AgF6InMn (P321) by PBE+U => net spin moment 0.6 μ_B/atom
MoPt2Se8Ta (P-6m2), uniaxial [1-100] strain of -1.6% by r2SCAN+rVV10 => atomic volume 21 Å³/atom
HfS8Ti2Zr (P3m1) by PBE+D3(BJ) => cell parameter a 3.503 Å, cell parameter along the c axis 22.45 Å, ρ 4.327 g/cc, mean nearest-neighbor separation 2.484 Å, d_min(S–first shell) 2.442 Å, largest S–ligand distance in the first coordination shell 2.529 Å
GeN8Si2Sn3 (Pm), -0.8% equibiaxial strain in (010) by PBE+D3(BJ) => computed band gap Eg 1.2 eV
AsBiNa6 (P-6m2) by DFT-PBE (remark: doubtful) => polycrystalline shear modulus in the Voigt-Reuss-Hill approximation 10.01 GPa, VRH-averaged elastic modulus E 25.65 GPa, C11 35.94 GPa, C12 18.67 GPa, C13 4.81 GPa, C33 47.20 GPa
ZrGe2SiO8 (Cmmm), +1.6% biaxial strain in the (001) plane by PET-MAD-S 1.6+D3(BJ) (machine-learned potential) => atomic volume 10 Å³/atom
AgLiO6Ta2 (R32), -1.5% equibiaxial strain in (0001) by DFT-PBEsol (remark: doubtful) => hole effective mass (harmonic mean over directions) 1.692 mₑ
Pb2TiSnO6 (Pmm2) by hybrid DFT (HSE06) => computed band gap Eg 3.4 eV